Computed values

At the r2SCAN with HSE06 band edges level, an iridium dopant on an aluminum site in ordered Ga0.75Al0.25P (space group P-43m, no. 215) (chemically ordered alloy) (remark: a charge may not be stable; a further charge may be stable) shows a lowest stable charge of -2 e. At the hybrid DFT (HSE06) level, carbon at an interstitial site in luzonite Ga0.75Al0.25As (space group P-43m, no. 215) (chemically ordered alloy) (remark: a lower state may be missing; a charge may not be stable; this method missed its lab check) shows a lowest stable charge of -2 e. According to r2SCAN with HSE06 band edges, a bromine dopant on an oxygen site in cubic scandium oxide (space group Ia-3, no. 206) (remark: a further charge may be stable; this method missed its lab check) has a lowest stable charge of -1 e. At the hybrid DFT (HSE06) level, a rhenium dopant on a niobium site in ferroelectric lithium niobate (space group R3c, no. 161) (remark: the carriers may be the host's own; a charge may not be stable; a further charge may be stable) shows a lowest stable charge of -4 e.